DFT results

Crystal  Space group  Method  Result
NbFeRhPt  Pmmm  DFT (r2SCAN)  elastic stiffness constant C11 325 GPa; elastic stiffness constant C12 164 GPa; elastic stiffness constant C13 186 GPa; elastic stiffness constant C22 400 GPa; elastic stiffness constant C23 164 GPa; elastic stiffness constant C33 334 GPa
KTiPSe5  C2/m  r2SCAN+rVV10  elastic stiffness constant C44 6.3 GPa; elastic stiffness constant C55 6.9 GPa; elastic stiffness constant C66 3.8 GPa; elastic stiffness constant C15 1.9 GPa; elastic stiffness constant C25 -0.6 GPa; elastic stiffness constant C35 -1.8 GPa